Simulation summary

HISS gives GaInFe16 (C2/m, monoclinic) a density of states within about 0.4 eV of the Fermi level of 0.272 states/eV per atom, a spin polarisation near the Fermi level of -31.85 % and a largest spin moment on one atom of 3.027 μB.
DFT-PBEsol gives the (100) surface plane of Fe4ScAs2 (P42/mnm, tetragonal) (3.5 Å thick film) a work function of 4.38 eV.
DFT-HSE06 predicts that Al2Ir (P-62m, hexagonal) (remark: doubtful: it includes the strain energy of another functional's geometry) has a formation energy of -0.92 eV per atom.
DFT-r2SCAN gives TiHf6C4N3 (R3m, rhombohedral) a density of states within about 0.4 eV of the Fermi level of 0.215 states/eV per atom.
DFT-PBEsol predicts that a Ga_{In} center in InNb3 (P4/mmm, tetragonal) (1 out of 8) has a substitution energy of -0.43 eV.
DFT (LDA) predicts that Al2GaC (P63/mmc, hexagonal) has a density of states within about 0.2 eV of the Fermi level of 0.193 states/eV per atom.
DFT-PBEsol gives the (10-10) surface plane of Al2Fe3Ge (P63/mmc, hexagonal) (4.2 Å thick film) a calculated band gap of 0.00 eV.
DFT-PBEsol predicts that a film with its surfaces parallel to the (110) planes of RuWV4 (roughly 8 Å in thickness, outermost Ru sites occupied by Rh) has a mean distance to the nearest neighbour of 2.509 Å, a height between the outermost atoms of 6.359 Å and a distance from a replaced site to the nearest atom of the rest of the film of 2.471 Å.
BLYP predicts that MgRhGa (P31m) has a density of states within about 0.4 eV of the Fermi level of 0.397 states/eV per atom.
DFT-PBEsol predicts that a film with its surfaces parallel to the (111) planes of Al2Y6C (about 11 Å thick, orientation given in the ordered crystal's axes, with gallium in place of the outermost aluminum) has a density of states within about 0.2 eV of the Fermi level of 0.728 states/eV per atom.
DFT-PBEsol predicts that the (110) surface plane of Ru2Sc3Mg (P4/mmm, tetragonal) (9.1 Å thick film) (remark: doubtful) has a density of states within about 0.2 eV of the Fermi level of 0.826 states/eV per atom.
DFT-r2SCAN predicts that a V_{Pd}[0] center (site 3 of 3) in Pd3RhGe4 (Pm, monoclinic) (32-atom supercell) has a largest shift of a host atom of 0.149 Å.
DFT-PBEsol predicts that the (010) surface plane of Tl2Se5 (C2/m, monoclinic) (12.3 Å thick film) has an ionization energy of 4.67 eV.
HSE06+D3(BJ) gives a sheet of USb2O6 (C2/m) (2 layers) a calculated smallest direct gap of 3.123 eV.
DFT-r2SCAN gives the (001) surface plane of NiEuSi2 (Cmcm, orthorhombic) (4.0 Å thick film) (remark: not the ground state) a surface energy of 1.34 J/m².
HSE03 predicts that the (001) surface plane of Pd2Mo3N (P4132, cubic) (10.2 Å thick film) (remark: doubtful: it includes the strain energy of another functional's geometry) has a surface energy of 2.66 J/m².